HSEsol run on cubic Fe3As (Pm-3m), (111) slab, 8.3 Å slab (remark: doubtful) finished: work function = 4.60 eV
r²SCAN run on tetragonal InBa4O (I4_1/a), (001) slab, 4.5 Å slab finished: work function = 2.14 eV